Crystal	Space group	System	Theory	Remark	Magnetization M [μ_B/atom]
FeNb<sub>2</sub>O<sub>6</sub>	C2/m, No. 12	-	HSE	-	0.44
NpTe	Fm-3m, No. 225	-	GGA-PBEsol	-	2.23
Ir<sub>3</sub>Co	P-6m2, No. 187	-	HSE	-	0.73
CrClBr2	C2/m	-	HLE17	-	0.75
Mg5VO6	C2/m	(010) surface, 9.0 Å film	HSE	doubtful	0.21
BaSrNiF<sub>6</sub>	P3m1, No. 156	-	DD-PBE0	-	0.22
KNaGdTaO<sub>5</sub>	P4/nmm, No. 129	(100) surface plane, 8.5 Å thick layer	HSE	-	0.78
Ba<sub>2</sub>Fe<sub>3</sub>CuGa<sub>10</sub>	Cm, No. 8	-	r²SCAN	-	0.37